Computed values

## potassium lithium vanadium bromide K$_{2}$LiVBr$_{6}$ (C2/m)
r2SCAN+U+rVV10 results
T$_{MF}$: 6.0 K
θ$_{CW}$: -2.6 K
spin wave (SW) bandwidth W$_{SW}$: 2.3 meV
fastest spin-wave speed: 1.1 km s⁻¹
minimum spin-wave velocity: 0.08 km s⁻¹

## neodymium thorium sulfide Nd$_{2}$ThS$_{5}$ (Pnma)
r²SCAN results
hole mass along the a-axis: 0.73 m0
hole effective mass along the c axis: 0.95 m0
b-axis hole effective mass: 1.6 m0

## BaMnAgP (P4/nmm)
r²SCAN results
interband part of Im ε(ω) at a photon energy of 3 eV: 7.2
interband part of Im ε(ω) at a photon energy of 5 eV: 7.2

## CuHg2GaS4 (I-4)
HSE results
computed band gap: 0.98 eV

## intermetallic Sr$_{2}$Ca$_{3}$Pd$_{2}$ (C2/m)
r²SCAN results
interband part of Im ε(ω) at a photon energy of 0.5 eV: 77
interband part of Im ε(ω) at a photon energy of 0.75 eV: 46
interband part of Im ε(ω) at a photon energy of 1 eV: 35
interband part of Im ε(ω) at a photon energy of 1.25 eV: 24
interband part of Im ε(ω) at a photon energy of 1.5 eV: 16
interband part of Im ε(ω) at a photon energy of 2 eV: 7.3

## rubidium sodium mercury fluoride Rb$_{4}$NaHg$_{3}$F$_{12}$ (Im-3m)
r²SCAN results
electronic density of states at the Fermi level N(E$_{F}$): 0.26 per eV per atom

## BaAl2Te4 (Cccm)
r2SCAN+rVV10 results
computed E$_{g}$ (direct): 2.03 eV
bandgap calculated with spin–orbit coupling (SOC): 1.71 eV

## TiTaSi2Sb2 (P4mm)
r²SCAN results
ρ × λ (worst axis): 55.8 ×10⁻¹⁶ Ω m²

## intermetallic SrCa$_{4}$Pd (Immm)
r²SCAN results
T$_{lum}$ (film thickness 10 nm): 64 %
hyperbolic bandwidth: 0.00 eV
⟨ε$_{2}$^inter⟩ (800–2500 nm): 31

## intermetallic Ti$_{4}$AuIn (Cmmm)
r²SCAN results
unscreened intraband plasma energy: 3.34 eV
lowest principal unscreened plasma frequency: 3.21 eV
energy of the lowest-lying plasmon: 12.87 eV
quasi-static Q$_{LSPR}$ (−ε$_{1}$/ε$_{2}$) at 633 nm: 0.02
solar absorptance α$_{s}$ (opaque): 41 %
T$_{lum}$ (film thickness 10 nm): 20 %

## Ti3PN2 (P63/mmc)
r²SCAN results
interband part of Im ε(ω) at a photon energy of 0.5 eV: 69
interband part of Im ε(ω) at a photon energy of 0.75 eV: 50
interband part of Im ε(ω) at a photon energy of 1 eV: 50
interband part of Im ε(ω) at a photon energy of 1.25 eV: 62
interband part of Im ε(ω) at a photon energy of 1.5 eV: 39
interband part of Im ε(ω) at a photon energy of 2 eV: 15

## KP$_{3}$O$_{8}$ (P-3)
r²SCAN results
mean K Bader volume: 21.0 Å³
mean P Bader volume: 2.6 Å³
mean O Bader volume: 14.5 Å³